Formula	Space group	Method	Remark	Magnetization M [μ_B/atom]
BaNaO3Tl	Cc	DFT (r2SCAN)	-	0.00
Ba2(CN2)F2	P-3m1	hybrid DFT (HSE06)	-	0.00
SrGeSe2	Pmc21	HSE06+D3	-	0.00
Be2CdTe3	Fdd2	r²SCAN+rVV10	-	0.00
Ag2Al2Se3Te	C2	HSEsol	-	0.00
O5Ti2V	Cc	r²SCAN+U	-	0.00
AsMg8Sb15Sn8	C2	hybrid DFT (HSE06)	-	0.00
thallium bismuth diselenide	R-3m	r²SCANh	-	0.00
Al2CTa3	P4132	DFT (PBEsol)	-	0.00
YIn(BO3)2	R-3	DFT (r2SCAN)	-	0.00
B1 yttrium monotelluride	-	r²SCAN+rVV10	-	0.00
PSc3Te3	P21/m	r²SCAN+rVV10	-	0.00
chalcopyrite ZnGeP2	I-42d	HSE06+D3	-	0.00
FeHf	Pm-3m	DFT (r2SCAN)	-	0.00
AuLa	Cmcm	DFT (r2SCAN)	-	0.00
Mg6O8Si	Fm-3m	hybrid DFT (HSE06)	-	0.00
AlN3Ti4 MAX phase	-	DFT (r2SCAN)	-	0.00
AlCuHg2S4	I-42m	hybrid DFT (HSE06)	-	0.00
Rh15VY16	Fm-3m	DFT (r2SCAN)	-	0.00
ErPdSi	Pmmn	DFT (r2SCAN)	4f moments left out	0.00
SbTe2Y3	C2/m	DFT (PBEsol)	-	0.00
Bi2KLiS4	R-3m	r²SCAN+rVV10	-	0.00
strontium monoaluminate	Fd-3m	hybrid DFT (HSE06)	-	0.00
Cd2MgTe3	I-4m2	r²SCAN+rVV10	-	0.00